Be2Zn5S7 (beryllium zinc sulfide) in R3m was studied in PET-MAD-S 1.6 (machine-learned potential), where its volume equals 18.1 Å³/atom.